DFT results

r²SCAN gives half-Heusler YPdBi (600 K) a median mean free path of heat-carrying phonons of 23 nm, a v_median of heat-carrying phonons of 2.0 km s⁻¹ and a median relaxation time of heat-carrying phonons of 8.3 ps. HSE06 + spin-orbit coupling gives holes in La2 O4 Zn1 in C2/m, monoclinic a Seebeck coefficient at 900 K and a carrier concentration of 1e+18 cm⁻³ of 836 μV K⁻¹, a Seebeck coefficient at 900 K and a carrier concentration of 1e+19 cm⁻³ of 638 μV K⁻¹, a Seebeck coefficient at 900 K and a carrier concentration of 1e+20 cm⁻³ of 440 μV K⁻¹ and a Seebeck coefficient at 900 K and a carrier concentration of 1e+21 cm⁻³ of 243 μV K⁻¹. r²SCAN predicts that Al1 Ga1 Mg1 Se2 Te2 in C2, monoclinic has a NLO coefficient d_powder of 26.3 pm/V, a max. d_SHG (all polarizations parallel) of 39.3 pm/V and a Miller coefficient of 0.177 pm/V. r²SCAN+rVV10 gives CdZn4Te5 in P3m1 a mean phonon frequency ⟨ω⟩ for Cd atoms of 103 cm⁻¹, a mean phonon frequency ⟨ω⟩ for Zn atoms of 137 cm⁻¹ and a mean phonon frequency ⟨ω⟩ for Te atoms of 113 cm⁻¹.